[rev-vdW-DF2] HfI2O [R3m]: computed lowest direct bandgap = 1.054 eV
[DD-r2SCANH] 4H-tin disulfide, +2% uniaxial strain along [11-20], other dimensions held: computed lowest direct bandgap = 2.781 eV, median photon energy of the optical transitions = 6.852 eV [measured: unstrained SnS2 (CdI2 type, P-3m1): smallest direct gap 2.88 eV (single crystal, forbidden direct transitions, optical absorption)]
[PBE0] CuSiSbS [R3m]: computed lowest direct bandgap = 2.376 eV, median photon energy of the optical transitions = 5.207 eV
[r2SCAN+D3(BJ)] HfSeTe [P21/m] (remark: doubtful: the gap is so narrow that the bands may be crossed or inverted): computed lowest direct bandgap = 0.326 eV
[HSE06] O12PbSnSr8 [R-3], +1% uniaxial strain along [11-20]: computed lowest direct bandgap = 3.898 eV, median photon energy of the optical transitions = 9.911 eV
[PBEsol] In2MgN4Si [I-42m], +2.4% biaxial strain in the (001) plane: computed lowest direct bandgap = 1.439 eV
[B3PW91] As4Sn3 [P-43m], at 3 GPa: computed lowest direct bandgap = 1.658 eV
[HSE06] Lu2O5Pb2 [P4/mmm]: computed lowest direct bandgap = 1.345 eV, directionally averaged hole effective mass (harmonic mean) = 0.682 m₀
[HSE06] CCa2 [Fm-3m]: computed lowest direct bandgap = 0.846 eV
[GW (G₀W₀@r2SCAN)] C4H10F4GeS2 [P21/c], at 3 GPa: computed lowest direct bandgap = 7.622 eV
[sX-LDA] ordered Ba0.5Sr0.5ScF5 [C2]: computed lowest direct bandgap = 9.102 eV
[HSE06] Ba9Ge4O [I4/m]: computed lowest direct bandgap = 0.543 eV
[PBEsol] Ta4Ru2NiPdSn4 [I-4]: computed lowest direct bandgap = 0.799 eV
[HSE06] Cu2Se2TeZr [Imm2]: computed lowest direct bandgap = 1.189 eV
[PBEsol] Al2SSe2 [I41md], at 4 GPa: computed lowest direct bandgap = 2.023 eV
[mBEEF] scheelite-type barium tungstate, -2.4% uniaxial strain along [001]: computed lowest direct bandgap = 5.151 eV
[HSE06] barium zirconium selenide [I4/mcm]: computed lowest direct bandgap = 1.465 eV
[HSE06] ZnIn2GeAs4 [I-42m], on the lattice of ZnIn2SnAs4: computed lowest direct bandgap = 0.317 eV
[r2SCANh] Li5O5Sb [C2/m]: computed lowest direct bandgap = 5.114 eV
[r2SCAN0] Co2GaNb2Sb [I-42d]: computed lowest direct bandgap = 2.041 eV
[HSE12s] Hf2S4Se2Sn [P3m1], at 0.5 GPa: computed lowest direct bandgap = 2.102 eV
[PBEsol] ordered In0.625Ga0.375Se [Pm], on the lattice of In5Ga3S8: computed lowest direct bandgap = 1.023 eV
[PBEsol] CdPbSe2 [P63mc], -4.5% uniaxial strain along [11-20], other dimensions held: computed lowest direct bandgap = 1.171 eV
[DSH] cadmium metaniobate [C2/m], -3.6% biaxial strain in the (001) plane, other dimensions held: computed lowest direct bandgap = 5.758 eV, median photon energy of the optical transitions = 10.53 eV
[r2SCAN] CdPbSeTe [P4/nmm], at 2 GPa: computed lowest direct bandgap = 1.265 eV
[LDA] Cs3TaSe3Te [Cmc21], on the lattice of Rb3TaSe3Te: computed lowest direct bandgap = 2.012 eV
[HSE06] indium disilicate [P21/m]: computed lowest direct bandgap = 4.374 eV
[HSEsol] ordered WS0.5Se1.5 [Pmm2]: computed lowest direct bandgap = 1.468 eV
[HSE06+D3] ordered TiI2.5Br0.5 [Amm2]: computed lowest direct bandgap = 1.514 eV
[HSE06] ordered In0.5Ga0.5P [P3m1]: computed lowest direct bandgap = 1.460 eV [measured: In0.5Ga0.5P (alloy, F-43m): band gap 1.9 eV (298 K, direct, random alloy (disordered Ga/In))]
[PBE0+SOC] Li2SiSO6 [R3]: computed lowest direct bandgap = 8.236 eV, shear modulus (VRH average) = 70.19 GPa, polycrystalline Young's modulus (Hill) = 176.2 GPa, elastic stiffness coefficient c11 = 430.2 GPa, elastic stiffness coefficient c12 = 128.7 GPa, elastic stiffness coefficient c13 = 8.58 GPa
[HSE06+D3(BJ)] C6H12Se2 [P-1]: computed lowest direct bandgap = 2.868 eV